gaseous Ru(OH), name: hydroxoruthenium / ωB97M-V without VV10//ωB97X-D3(BJ) (remark: not checked against measurements) / mean static electronic polarizability: 6.91 Å³
clean (001) face of TiSi2 in the C54 structure, C atom (bonded to H and 2 C) of intact adsorbed hexafluoroacetylacetone (enol), coverage = 0.64/nm2 / r2SCAN ΔSCF on r2SCAN+rVV10 geometries (remark: its lab check passed, but had no case like this; the thin slab distorts; the surface is metastable, as it has a lower form) / core-level C 1s binding energy (from the Fermi level, calibrated to one measured line): 284.67 eV
BAs (space group F-43m), Sn on As's site at the coherent twin boundary on (111), a rotation twin, charge -1, relative to its site in the bulk on the polar fault's lower-energy side / r2SCAN (VASP) (remark: not checked against measurements; uncertain by about 0.005 eV from the potential step across the fault) / site energy (1.1 Å from the fault's middle towards the cation face, in hexagonal stacking): -0.085 eV / site energy (1.7 Å from the fault's middle towards the anion face, in cubic stacking): -0.011 eV / site energy (3.8 Å from the fault's middle towards the cation face, in cubic stacking): -0.002 eV / site energy (4.5 Å from the fault's middle towards the anion face, in cubic stacking): 0.031 eV / site energy (6.6 Å from the fault's middle towards the cation face, in cubic stacking): -0.002 eV
otherwise H-covered GaN(0001) surface at −3.0% biaxial in-plane strain, reaction CH3* + H* → CH4(g) (recombinative desorption) at two neighbouring top atoms (Ga-CH3 and Ga-H), three-quarters of the surface atoms H-terminated, A = 0.99 nm² per cell / rev-vdW-DF2//r2SCAN+rVV10 (remark: not checked against measurements) / reaction energy (to the separated products): 1.92 eV / reaction energy (to the adsorbed products, before desorption): 1.84 eV / desorption energy of the gaseous product: 0.08 eV
adsorbed SiCl4 on clean NiO(100), molecular adsorption, coverage 0.73 nm⁻² / HSE06-D3//r2SCAN+rVV10 (remark: not checked against measurements; no Hubbard U) / adsorption energy (negative if bound): -1.96 eV
gas-phase reaction [Li(OMe)]2 → 2 Li(OMe) / a collision-limit estimate on PBE0-D3(BJ) (remark: not checked against measurements) / log10 of an upper bound on the high-pressure rate constant in s⁻¹ (200 °C): -9.7 / log10 of an upper bound on the high-pressure rate constant in s⁻¹ (300 °C): -5.1 / log10 of an upper bound on the high-pressure rate constant in s⁻¹ (400 °C): -1.8
bare silicon (001) wafer surface, 2×1 reconstructed, reaction BH3(g) → BH2* + H* (dissociative adsorption) at neighbouring atoms of two dimers in one row (bare Ge and bare Ge), A = 2.36 nm² per surface cell / HSE06-D3(BJ)//r2SCAN+rVV10 (remark: not checked against measurements) / adsorption energy before reaction (negative if bound): -1.84 eV / reaction energy (from the separated reactants to the product): -1.07 eV / reaction energy (from the separated reactants to the product, at the best site found): -1.94 eV
F adsorbed on clean Ge(100)-p(2×2) with tilted dimers, 4.7 atoms/nm², surface area of 1.28 nm² per cell / r2SCAN+rVV10 / number of broken back bonds in the cell: 0.0
amorphous HfO2 film surface with an areal OH density of 6.7/nm², tricarbonyl(trimethylenemethane)ruthenium adsorbed on a full inhibitor layer of butylphosphonic acid (bound by BuPO3H2 + OH* → PC4H10O3* + H2O; 3.3 per nm²), less one molecule per cell,, 1.19 nm² slab cell, gas phase at 10 Pa / transition-state theory on optB88-vdW//r2SCAN+rVV10 (remark: not checked against measurements; one patch of a glass that a learned potential made; with estimated vibrations) / log10 of the equilibrium fractional coverage by the intact molecule, ignoring reactions (250 °C): -3.8
c-[CH(O)CHCHCHCHCH]* + O* → c-[CCH(O)CHCHCHCH]* + OH* on Mo(111) / harmonic transition-state theory on RPBE//rev-vdW-DF2 / log10 of the forward rate constant in s⁻¹ (200 °C, per site at unit coverages): -0.1 / log10 of the forward rate constant in s⁻¹ (300 °C, per site at unit coverages): 2.3 / log10 of the forward rate constant in s⁻¹ (400 °C, per site at unit coverages): 3.9 / log10 of the backward rate constant in s⁻¹ (300 °C, per site at unit coverages): 3.8
amorphous phase of In-Ga-Zn-O with 1:2:1 cation stoichiometry, O atom (bonded to 2 In, 1 Ga and 1 Zn at 1.96 to 2.16 Å), quenched, defect-free, sample ID 2 / LAK on r2SCAN geometries (remark: such values missed their lab check; a learned potential made the glass) / quadrupole coupling C_Q of ¹⁷O: 1.62 MHz
abstraction reaction CoCl2 + SiH3 → CoCl + SiH3Cl in the gas phase / ωB97X-D3(BJ) / reaction entropy at 298 K and 1 bar: -7.9 J/(mol K) / zero-point contribution to the reaction enthalpy: 9.7 kJ/mol
ZnInGaO4 (space group R3m, No. 160), Sb at the In position, ordered structure, +2 charge state, defect concentration 1×10²⁰ cm⁻³, electron-phonon scattering neglected / PBEsol (partly with r2SCAN force constants) + T-matrix and Boltzmann transport (remark: the same calculation in r2SCAN missed its lab check on dopants that give free carriers; the defect's scattering is probably a little low; the real, disordered material conducts heat much less well) / mean phonon-defect scattering rate (0.5 THz): 0.012 ns⁻¹ / mean phonon-defect scattering rate (1 THz): 0.16 ns⁻¹ / mean phonon-defect scattering rate (1.5 THz): 0.75 ns⁻¹ / mean phonon-defect scattering rate (2 THz): 3.2 ns⁻¹ / mean phonon-defect scattering rate (3 THz): 33 ns⁻¹ / mean phonon-defect scattering rate (4 THz): 67 ns⁻¹
adsorbate-free Ru(0001), surface Ru atom (bonded to 9 Ru, and to S of the adsorbate; level with the adsorbate-free surface's top heavy atom) beside reacted PhSH (split into C6H5S (on Ru) and H (on Ru)), coverage = 0.99/nm2 / r2SCAN ΔSCF on r2SCAN+rVV10 geometries (remark: its lab check passed, but had no case like this; other products may be lower) / core-level Ru 3d5/2 binding energy (from the Fermi level, calibrated to one measured line): 279.76 eV / core-level Ru 3d5/2 binding-energy shift (relative to the substrate's own line): -0.23 eV / initial-state part of the Ru 3d5/2 shift (relative to the substrate's own line): -0.22 eV / final-state (screening) part of the Ru 3d5/2 shift (relative to the substrate's own line): -0.01 eV
amorphous phase of In-Ga-Zn-O with 2:2:1 cation stoichiometry, In atom (bonded to 6 O; 2.94 Å from the defect) at interstitial H (charge +1; as a hydroxyl; nearest metals Ga at 2.4 Å, Ga at 2.4 Å, In at 2.9 Å, In at 3.1 Å and Ga at 3.1 Å) / HSE06 on r2SCAN geometries (remark: such values missed their lab check, which had only other elements; a learned potential made the glass) / quadrupole coupling C_Q of ¹¹⁵In: -148 MHz
one Fe adatom on free-standing monolayer 1H-MoS2 with one Mo replaced by Re / RPBE on r2SCAN+rVV10 geometries (remark: the same calculation in r2SCAN+rVV10 missed its lab check) / binding energy (at its deepest site, against the free atom, positive if bound): 2.14 eV / energy relative to the free atom (at the transition state for passing through): 0.05 eV / energy relative to an adatom on the pristine sheet (at its deepest site): -0.57 eV / energy relative to an adatom on the pristine sheet (at the transition state for passing through): 1.62 eV